We ran r2SCAN meta-GGA on Co4GeSi [P-6m2] and found that its density of electronic states g(E) within roughly 0.2 eV on either side of the Fermi level is 0.851 states/eV per atom.